First-principles data

MgCdZnO3 [P3m1], +4.5% uniaxial strain along [0001] by GGA-PBE → mean transverse strain -1.270 %